Calculated properties

crystal & system & method & remark & metastable transition level above valence band (+3/+2) [eV] & metastable transition level below conduction band (+3/+2) [eV] \\
\hline
α-quartz SiO2 & C-F pair (C_O–F_i) & DFT-HSE06 & C_O–F_i(+3) can rearrange into a lower defect; C_O–F_i(+3) may not be converged; C_O–F_i can rearrange into a lower defect; the host may rearrange around C_O–F_i(+3) & 1.77 & 6.01 \\